DFT results

DFT-r2SCAN run on tetragonal Cr4MgGa [#129] (remark: not the ground state; doubtful: the cells may be in different spin or electronic states, so their differences needn't come from the stated change) finished: bulk modulus = 106 GPa
PET-OMat-S (machine-learned potential) run on tetragonal CoRhNi4Zn2C2 [#139] finished: bulk modulus = 201 GPa
MACE-MPA-0 (machine-learned potential) run on monoclinic CrPd2Zn6 [#12] finished: bulk modulus = 95 GPa
HISS+SOC run on monoclinic Zn2HfZrN4 [#10] finished: bulk modulus = 219 GPa
DFT-r2SCAN run on SrZnGe2O6 [R-3] finished: bulk modulus = 117 GPa
MACE-MPA-0 (machine-learned potential) run on orthorhombic Ir3Ni3Cd2 [#47] finished: bulk modulus = 173 GPa
PET-OMat-S (machine-learned potential) run on orthorhombic AgTaNbSb3 [#24] finished: bulk modulus = 112 GPa
PET-OMAD-S (machine-learned potential) run on Lu3CP [Cmcm], on the lattice of Sc3CP finished: bulk modulus = 134 GPa
DFT-r2SCAN run on tetragonal NbCu2Al [#123] finished: bulk modulus = 159 GPa
PET-MAD-S 1.6 (machine-learned potential) run on trigonal Rh3Zn2Sb [#164] finished: bulk modulus = 166 GPa
PET-OMat-S (machine-learned potential) run on tetragonal Hf2Mn [#139] finished: bulk modulus = 116 GPa
PET-OMat-S (machine-learned potential) run on orthorhombic RhCu3Ag2 [#38] finished: bulk modulus = 134 GPa
MACE-MPA-0 (machine-learned potential) run on orthorhombic SrCaGeO4 [#63] finished: bulk modulus = 130 GPa
DFT (LDA) run on rhombohedral HfSeHBr [#160] finished: bulk modulus = 52 GPa
MACE-MPA-0 (machine-learned potential) run on tetragonal Cu2FeGaSe4 [#121] finished: bulk modulus = 62 GPa
DFT-r2SCAN run on cubic AgPdSn [#216] finished: bulk modulus = 100 GPa